Relaxed structures from a DFT study of Rh(CH2CHCH2)(CO)2 adsorbed on Si-terminated MnP-type RhSi(011) (axes b < a < c) precovered with 7.6 CH3 per nm²

They can include metastable forms and reference structures, such as a clean host or a free molecule. Learned potentials proposed many of the starting structures, and made any amorphous part.

A slab (C17H41O2Rh49Si48), relaxed in rev-vdW-DF2 with the first 48 atoms held:
157
Lattice="13.2151 0 0 -5.5688 11.9845 0 0 0 27.5" pbc="T T F"
Si 12.645 1.027 6
Si 5.431 1.414 6
Si 7.949 4.023 6
Si 0.735 4.41 6
Si 3.253 7.02 6
Si 9.254 7.406 6
Si -1.443 10.016 6
Si 4.558 10.403 6
Rh 10.353 0.718 6.726
Rh 1.421 2.201 6.726
Rh 5.657 3.714 6.726
Rh 9.94 5.197 6.726
Rh 0.961 6.71 6.726
Rh 5.244 8.194 6.726
Rh -3.735 9.706 6.726
Rh 0.548 11.19 6.726
Rh 3.475 0.243 6.992
Rh 7.711 1.756 6.992
Rh -1.221 3.239 6.992
Rh 3.015 4.752 6.992
Rh 7.298 6.235 6.992
Rh -1.681 7.748 6.992
Rh 2.602 9.231 6.992
Rh 6.838 10.744 6.992
Si 3.701 2.543 7.718
Si 9.702 2.93 7.718
Si -0.995 5.539 7.718
Si 5.006 5.926 7.718
Si 7.524 8.535 7.718
Si 0.31 8.922 7.718
Si 2.828 11.531 7.718
Si -4.386 11.918 7.718
Si 0.161 2.173 8.795
Si 6.162 2.559 8.795
Si 8.68 5.169 8.795
Si 1.466 5.556 8.795
Si 3.984 8.165 8.795
Si -3.23 8.552 8.795
Si -0.712 11.161 8.795
Si 5.289 11.548 8.795
Rh 6.848 0.35 9.521
Rh 11.084 1.863 9.521
Rh 2.152 3.346 9.521
Rh 6.388 4.86 9.521
Rh -2.544 6.343 9.521
Rh 1.692 7.856 9.521
Rh 5.975 9.339 9.521
Rh -3.004 10.852 9.521
Rh 4.227 1.382 9.742
Rh 8.428 2.933 9.703
Rh -0.463 4.384 9.696
Rh 3.737 5.931 9.696
Rh 3.35 10.37 9.738
Rh 7.556 11.914 9.698
Rh 8.047 7.381 9.768
Rh -0.959 8.912 9.752
Si 4.413 3.723 10.447
Si 9.101 0.731 10.453
Si 1.95 1.075 10.464
Si 10.452 4.07 10.458
Si -0.284 6.713 10.469
Si 5.759 7.062 10.502
Si 8.24 9.708 10.47
Si 1.072 10.065 10.486
Si 5.679 0.421 11.682
Si 11.636 0.795 11.707
Si 0.949 3.42 11.681
Si 6.924 3.793 11.703
Si 9.476 6.372 11.656
Si 2.249 6.806 11.693
Si 4.812 9.382 11.674
Si -2.44 9.825 11.665
Rh -1.374 3.132 12.127
Rh 2.991 4.591 12.139
Rh 7.714 1.59 12.185
Rh 6.834 10.567 12.17
Rh -1.793 7.586 12.324
Rh 2.511 9.097 12.33
Rh 3.374 0.121 12.354
Rh 0.691 1.123 12.372
Rh 4.959 2.606 12.393
Rh 9.226 4.104 12.427
Rh 0.276 5.603 12.39
Rh 7.194 6.075 12.353
Rh 4.538 7.11 12.449
Rh 8.831 8.606 12.438
Rh -0.154 10.108 12.428
Rh 4.114 11.572 12.368
Si 9.914 1.897 13.274
Si 2.637 2.375 13.252
Si 5.131 4.893 13.312
Si -1.936 5.189 13.29
Si 0.504 7.892 13.288
Si 6.553 8.327 13.289
Si -4.249 10.961 13.294
Si 1.841 11.348 13.27
C -2.583 8.069 14.282
C 3.249 8.849 14.342
C 7.897 5.664 14.361
H -3.69 8.241 14.38
C -1.507 11.938 14.39
H 4.911 0.63 14.549
H 8.102 4.589 14.544
H 4.114 9.502 14.497
H 8.807 6.235 14.56
H 3.549 7.802 14.556
H -1.175 10.91 14.629
H -2.099 8.979 14.654
H -2.377 7.238 14.96
H 3.262 0.218 15.083
C 10.247 1.66 15.135
C 2.228 2.639 15.097
H 7.129 5.97 15.073
H 2.468 9.116 15.055
H 1.923 3.69 15.22
C 5.083 4.703 15.206
C -1.908 4.96 15.189
C 0.553 7.728 15.181
C 6.406 8.46 15.191
C -4.34 10.924 15.197
C 1.717 11.572 15.161
H 11.33 1.724 15.325
H -1.539 3.936 15.342
H 7.085 0.648 15.379
H 1.381 2.008 15.407
H 9.897 0.675 15.471
H 4.074 4.367 15.472
H 1.418 7.134 15.513
H -0.359 7.231 15.524
H 6.074 9.469 15.477
H 7.917 10.474 15.481
H 5.803 3.95 15.562
H 5.681 7.74 15.597
H 0.92 10.963 15.61
H 2.669 11.302 15.641
H -4.313 11.945 15.605
H 9.739 2.434 15.733
H 10.313 5.035 15.655
H -1.215 5.635 15.709
H 5.274 5.647 15.738
H 7.384 8.272 15.66
H 0.591 8.71 15.675
H -3.524 10.351 15.659
H 3.08 2.435 15.763
H -2.9 7.822 17.011
O 4.079 0.717 17.853
C -2.71 8.117 18.048
H -4.135 9.747 17.964
C -1.39 11.564 18.024
H -0.999 6.8 18.236
C 0.651 9.63 18.29
O 1.803 9.57 18.304
Rh -1.227 9.713 18.304
C -3.366 9.256 18.559
C -1.588 7.582 18.716
H -3.426 9.415 19.641
H -1.534 7.613 19.809

A slab (C12H36Rh48Si48), relaxed in rev-vdW-DF2 with the first 48 atoms held:
144
Lattice="13.2151 0 0 -5.5688 11.9845 0 0 0 27.5" pbc="T T F"
Si 12.645 1.027 6
Si 5.431 1.414 6
Si 7.949 4.023 6
Si 0.735 4.41 6
Si 3.253 7.019 6
Si 9.255 7.406 6
Si -1.443 10.016 6
Si 4.559 10.403 6
Rh 10.353 0.718 6.726
Rh 1.421 2.201 6.726
Rh 5.657 3.714 6.726
Rh 9.94 5.197 6.726
Rh 0.961 6.71 6.726
Rh 5.244 8.194 6.726
Rh -3.735 9.707 6.726
Rh 0.548 11.19 6.726
Rh 3.475 0.243 6.992
Rh 7.711 1.756 6.992
Rh -1.221 3.239 6.992
Rh 3.015 4.752 6.992
Rh 7.298 6.235 6.992
Rh -1.681 7.748 6.992
Rh 2.602 9.231 6.992
Rh 6.838 10.744 6.992
Si 3.701 2.543 7.718
Si 9.702 2.93 7.718
Si -0.995 5.539 7.718
Si 5.006 5.926 7.718
Si 7.524 8.535 7.718
Si 0.31 8.922 7.718
Si 2.828 11.531 7.718
Si -4.386 11.918 7.718
Si 0.161 2.173 8.795
Si 6.162 2.559 8.795
Si 8.68 5.169 8.795
Si 1.466 5.556 8.795
Si 3.984 8.165 8.795
Si -3.23 8.552 8.795
Si -0.712 11.161 8.795
Si 5.289 11.548 8.795
Rh 6.848 0.35 9.521
Rh 11.084 1.863 9.521
Rh 2.152 3.346 9.521
Rh 6.388 4.859 9.521
Rh -2.544 6.343 9.521
Rh 1.692 7.856 9.521
Rh 5.975 9.339 9.521
Rh -3.004 10.852 9.521
Rh 4.24 1.39 9.698
Rh -0.473 4.381 9.695
Rh 3.738 5.922 9.714
Rh -0.963 8.902 9.742
Rh 3.352 10.375 9.742
Rh 8.431 2.914 9.755
Rh 8.043 7.378 9.766
Rh 7.556 11.9 9.753
Si 1.951 1.073 10.428
Si 9.109 0.715 10.489
Si 4.422 3.711 10.452
Si 10.453 4.074 10.459
Si -0.286 6.71 10.465
Si 5.757 7.064 10.489
Si 8.236 9.703 10.491
Si 1.079 10.057 10.468
Si 0.888 3.422 11.649
Si 6.914 3.791 11.634
Si 9.471 6.393 11.645
Si 5.658 0.381 11.678
Si 11.614 0.808 11.68
Si 2.241 6.774 11.674
Si 4.811 9.402 11.655
Si -2.437 9.806 11.658
Rh -1.403 3.138 12.147
Rh 3.339 0.16 12.157
Rh 2.965 4.54 12.155
Rh 7.61 1.601 12.338
Rh 7.186 6.058 12.342
Rh -1.799 7.573 12.337
Rh 2.524 9.069 12.305
Rh 0.689 1.123 12.377
Rh 4.984 2.612 12.421
Rh 9.201 4.126 12.428
Rh 0.262 5.593 12.384
Rh 4.533 7.112 12.437
Rh 8.809 8.611 12.442
Rh -0.17 10.057 12.392
Rh 6.763 10.602 12.367
Rh 4.082 11.595 12.429
Si 2.686 2.296 13.008
Si -4.125 10.947 13.248
Si 9.918 1.938 13.284
Si 5.108 4.926 13.29
Si -1.945 5.211 13.295
Si 0.52 7.868 13.281
Si 6.557 8.275 13.319
Si 1.782 11.257 13.289
C 6.973 2.134 14.335
C 7.967 5.54 14.297
C -2.497 8.075 14.32
C 3.317 8.722 14.284
H 8.563 4.593 14.373
H -3.602 8.228 14.412
C 6.335 11.201 14.393
H 12.167 0.272 14.519
H 5.909 1.899 14.537
H 7.132 3.197 14.513
H 3.639 7.67 14.472
H 4.168 9.38 14.468
H 8.625 6.342 14.644
H -2.026 9.013 14.634
H 5.264 11.084 14.636
H 7.57 1.565 15.05
H 7.149 5.402 15.01
H -2.259 7.282 15.033
H 2.546 8.936 15.023
H 6.913 10.6 15.097
C -3.775 11.049 15.12
C 10.072 1.82 15.187
C 4.848 4.796 15.182
C -1.93 4.981 15.19
C 0.644 7.547 15.156
C 6.518 8.222 15.23
C 1.398 11.232 15.159
H -1.722 3.916 15.345
H 3.786 4.529 15.298
H -2.687 11.138 15.257
H 1.468 6.845 15.354
H 0.556 11.903 15.375
H 11.126 1.857 15.492
H -0.287 7.086 15.492
H 1.091 10.225 15.455
H -4.232 11.974 15.506
H 9.644 0.879 15.562
H 6.324 7.198 15.565
H 7.496 8.526 15.636
H 9.546 2.658 15.667
H 5.449 4.01 15.662
H 10.335 5.224 15.687
H -1.122 5.536 15.681
H 5.018 5.747 15.708
H 5.752 8.873 15.669
H -4.141 10.196 15.709
H 0.796 8.441 15.776
H 2.251 11.531 15.789
